First-principles data

Ga2GeO5 (space group Pnnm), for T = 300 K / r2SCAN meta-GGA / frequency at 50% cumulative lattice thermal conductivity: 73 1/cm / frequency at 90% cumulative lattice thermal conductivity: 277 1/cm